DFT results

Formula	System	Functional	Remark	Result
a-HfO$_2$/a-SiO$_2$ interface with a nearby oxygen vacancy	5.5 Å from interface 1 in a-HfO$_2$, coordinated by 3 Hf	r2SCAN	one site in one model; the same calculation in HSE06 missed its lab check	trap energy E$_T$ − E$_V$ for the +1/0 transition, with respect to the a-HfO$_2$ valence band 3.61 eV
an O vacancy near the interface of amorphous HfO2 on amorphous Al2O3	4.2 Å into the amorphous Al2O3 from interface 2, at a site bonded to 3 Al	HISS	one site in one model; a nearby site is lower; a lower state of another sort isn't counted; a lower structure may be missing; the same calculation in HSE06 missed its lab check	trap energy E$_T$ − E$_V$ for the +2/0 transition, with respect to the a-HfO$_2$ valence band 4.38 eV